Pb2SrBaO6 (space group P4mm, #99) was studied in DFT-PBEsol, where its electronic density of states near the Fermi level (within about 0.2 eV) equals 0.369 states/eV per atom.